1. cubic ZrN(0 0 1) surface, t_film = 13.7 Å: r²SCAN surface energy per unit area 1.55 J/m²
2. RhCo₄(1 1 0) surface (space group I4/m), t_film = 11.9 Å: RPBE (remark: doubtful: it includes the strain energy of another functional's geometry) surface energy per unit area 2.53 J/m²